Computed values

| formula | space group | case | theory | result |
|---|---|---|---|---|
| ScTaO4 | P21 | +3% shear strain between [100] and [010] | PBEsol | E_strained − E_unstrained 4.401 meV/atom; shear stress 4.351 GPa |
| CaO₄ | P2/m | - | r2SCAN+D3(BJ) | volume 12.5 A^3/atom |
| Cd₂Ti₂SnO₈ | C2/m | - | PBEsol | computed min. direct gap 2.776 eV |
| C10H3Br2Cl2IN2 | P1 | at 1 GPa | HISS | computed min. direct gap 4.380 eV; mh* (harmonic average over directions) 4.942 m₀ |